Calculated properties

| crystal | space group | system | method | remark | result |
|---|---|---|---|---|---|
| SnMgNa2Se4 | I-4 | - | PET-OMAD-S (machine-learned potential) | - | elastic constant C11 55.74 GPa; elastic constant C12 20.28 GPa; elastic constant C13 21.15 GPa; elastic constant C33 16.50 GPa; elastic constant C44 12.28 GPa |
| Cd4NaAs3 | R-3m | In on the Cd site (4-fold site), site fraction 1/16 | r2SCAN | - | lattice constant a 4.505 Å; lattice constant c 33.84 Å; mean distance from the doped site to its 4 nearest neighbours 2.765 Å; change in volume per atom 0.889 % |
| V2Mo2S7Se | P1 | Br on the S site (site 1 of 7), site fraction 1/14 | r2SCAN+D3(BJ) | - | substitution energy -0.13 eV |
| ZrNi4Ag | F-43m | neutral Ag-on-Ni antisite, 24-atom cell | rVV10 | - | density of states within about 0.4 eV of the Fermi level 0.749 states/eV per atom |
| ThAsS | P4/nmm | (100) surface, 7.9 Å film | TM | - | electron affinity 3.96 eV |
| NbLuSr2O6 double perovskite | - | neutral Sr monovacancy, 40-atom simulation cell, with respect to the elemental phases | WC | doubtful: it includes the strain energy of another functional's geometry | defect formation energy 9.09 eV |
| Cu2FeAlO4 | P-3m1 | (10-10) surface, 12.2 Å film | PBEsol | doubtful: the run may have ended in a false, metastable or unconverged electronic or spin state | work function 4.58 eV |
| Ti5Mn4Fe | P4/mmm | (101) surface, 5.8 Å film | r2SCAN | doubtful | net moment 0.74 μB/atom |
| In2Ag2Te3Se | C2 | - | PET-MAD-S 1.6+D3(BJ) (machine-learned potential) | - | energy of formation -0.38 eV/atom |
| (010) double perovskite lanthanum zinc titanate surface | - | 8.4 Å slab | r2SCAN+rVV10 | - | surface energy 1.39 J/m2 |
| Mo2TiSi6 | C222 | - | r2SCAN | - | density of states within about 0.4 eV of the Fermi level 0.331 states/eV per atom |
| β-tellurium trioxide | - | Be on the Te site, site fraction 1/8 | TM | - | net spin moment of the cell 4 μB; largest spin moment on one atom 0.503 μB |
| CPb3 | Pmmn | - | rSCAN | - | density of states within about 0.4 eV of the Fermi level 0.424 states/eV per atom |
| ZnCdI4 | P-4m2 | neutral Zn monovacancy, 24-atom simulation cell, with respect to the elemental phases | r2SCAN+D3(BJ) | - | defect formation energy 3.22 eV |
| AsP5 | Cm | two-dimensional structure, 2-layer | sX-LDA | doubtful | electron affinity 4.34 eV |
| Ga7Hf | Fm-3m | - | r2SCAN | - | density of states within about 0.4 eV of the Fermi level 0.442 states/eV per atom |
| (100) Ag3Au8 surface | C2/m | 4.4 Å slab | HISS | doubtful: it includes the strain energy of another functional's geometry | surface energy 1.08 J/m2 |
| (001) CdPb2S3 surface | Cmcm | 5.8 Å slab | PBEsol | - | ionization energy 4.60 eV |
| Hf3Y4O12 | P-1 | - | r2SCAN | - | calculated band gap 5.16 eV |
| GaIr7 | Fm-3m | neutral Ir-on-Ga antisite defect, 32-atom supercell, Ga-rich conditions | optB88-vdW | doubtful: it includes the strain energy of another functional's geometry | defect formation energy 0.36 eV |
| SnHf5Sb2 | I4/mcm | - | PBEsol | - | lowest optical phonon at the zone centre (negative if imaginary) 39.71 cm⁻¹ |
| ZnCdMgSe2S | C2 | - | PBEsol | - | longitudinal speed of sound in a polycrystal 4.302 km/s; transverse speed of sound in a polycrystal 2.051 km/s; elastic Debye temperature 237.1 K |
| VY2PO8 | I-4m2 | N on the O site (next to 1 P), site fraction 1/24 | LDA | doubtful: it includes the strain energy of another functional's geometry | substitution energy 5.15 eV |
| Cu5Ag2 | I4/mmm | - | PET-OMat-S (machine-learned potential) | - | energy of formation 0.05 eV/atom |